At the r²SCAN+rVV10 level, Gd-substituted polar orthorhombic ZrO2 with Gd on 12.5% of cation sites and 3.12% of the O sites vacant to compensate it ((001) film at +2% biaxial strain, one quasi-random Zr28Gd4O62 cell) (remark: a more distorted form of the stress-free polar phase is lower) shows a mean Bader charge of Gd of 2.22 e, a mean Bader charge of Zr of 2.68 e and a mean Bader charge of O of -1.35 e.
According to r²SCAN+rVV10, Gd-substituted polar orthorhombic Hf0.5Zr0.5O2 with Gd on 12.5% of cation sites and 3.12% of the O sites vacant to compensate it (clamped to the polar phase's (001) plane at -2% biaxial strain, in its own lowest orientation, one quasi-random Hf14Zr14Gd4O62 cell) has a mean Bader charge of Gd of 2.20 e, a mean Bader charge of Hf of 2.72 e, a mean Bader charge of Zr of 2.68 e and a mean Bader charge of O of -1.36 e.